DFT results

## AgZnNi2F8 [C2/m]
r2SCAN+U results
electron mass (along b): 1.1 m_e
electron mass (along a): 10 m_e

## Cs₃Na₃PbBr₈ [R3̄m]
r2SCAN+rVV10 results
electron mass (in the ab plane): 0.59 m_e
electron mass (along c): 2.5 m_e

## Ba4PoSe3 [Pmmm]
r2SCAN+rVV10 results
electron mass (along b): 0.39 m_e
electron mass (along a): 0.45 m_e
electron mass (along c): 0.46 m_e

## SrAg₂ScF₈ [P1̄]
r²SCAN results
electron mass (at 3° from c): 1.1 m_e
electron mass (at 3° from a): 22 m_e

## C₂₂H₁₄N₄O₄ [P1̄]
r2SCAN+rVV10 results
electron mass (at 13° from b): 2.1 m_e
electron mass (at 15° from the normal to the bc plane): 5.4 m_e
electron mass (at 6° from the normal to the ab plane): 32 m_e

## ZnIrF6 [R-3]
r²SCAN results
electron mass (in the ab plane): 37 m_e
electron mass (along c): 10 m_e

## Sr₂InSbS₅ [Cmc2₁]
r2SCAN+rVV10 results
electron mass (along a): 0.21 m_e
electron mass (along c): 1.2 m_e
electron mass (along b): 2.0 m_e

## CsKPbBr₄ [I4mm]
r2SCAN+rVV10 results
electron mass (in the ab plane): 0.25 m_e
electron mass (along c): 6.3 m_e

## YAgSnS₃ [Pnma]
r²SCAN results
electron mass (along c): 0.58 m_e
electron mass (along a): 1.5 m_e
electron mass (along b): 4.4 m_e

## K₃La₃US₈ [R3̄m]
r2SCAN+rVV10 results
electron mass (in the ab plane): 2.0 m_e

## monocalcium silicate [Imma]
r²SCAN results
electron mass (along a): 0.41 m_e
electron mass (along b): 0.44 m_e
electron mass (along c): 0.45 m_e

## NaBa₃NbO₆ [R3̄c]
r²SCAN results
electron mass (in the ab plane): 1.6 m_e
electron mass (along c): 0.74 m_e

## Sr₂OsO₅(OH) [P1]
r²SCAN results
electron mass (at 2° from b): 1.4 m_e
electron mass (at 9° from c): 5.1 m_e
electron mass (at 6° from the normal to the bc plane): 21 m_e

## Rb₂In₂SnO₆ [C2/m]
r²SCAN results
electron mass (along a): 0.31 m_e
electron mass (along b): 0.31 m_e
electron mass (normal to the ab plane): 0.45 m_e

## C15H12N4O2 [P-1]
r2SCAN+rVV10 results
electron mass (at 16° from the normal to the bc plane): 6.3 m_e
electron mass (at 16° from c): 13 m_e

## Li2Al2Te3Se [C2]
r2SCAN+rVV10 results
electron mass (at 2° from the normal to the bc plane): 0.44 m_e
electron mass (across that direction): 0.36 m_e

## Ba₃O₂(AsO₄) [Cmc2₁]
r²SCAN results
electron mass (along c): 0.36 m_e

## KCON₅ [P2₁/c]
r²SCAN results
electron mass (normal to the bc plane): 3.3 m_e
electron mass (along c): 28 m_e
electron mass (along b): 31 m_e

## MgNb2O6 [C2/m]
r²SCAN results
electron mass (along b): 0.97 m_e
electron mass (at 9° from the normal to the bc plane): 2.8 m_e
electron mass (at 9° from c): 7.6 m_e

## BaLaAgSe₃ [Pnma]
r2SCAN+rVV10 results
electron mass (along b): 0.58 m_e
electron mass (along a): 1.3 m_e
electron mass (along c): 2.2 m_e

## Tl₃TaSe₃S [R3m]
r2SCAN+rVV10 results
electron mass (in the ab plane): 0.67 m_e
electron mass (along c): 1.8 m_e

## hilgardite (Ca₂B₅O₉Cl·H₂O) [Cc]
r²SCAN results
electron mass (at 25° from [10−1]): 0.53 m_e
electron mass (across that direction): 0.59 m_e

## CsRbMnBr4 [P21/m]
r2SCAN+U+rVV10 results
electron mass (along b): 0.41 m_e
electron mass (at 15° from [101]): 0.45 m_e
electron mass (at 9° from [10−1]): 0.52 m_e

## Y₆MgSi₂S₁₄ [P3]
r²SCAN results
electron mass (in the ab plane): 1.1 m_e
electron mass (along c): 0.67 m_e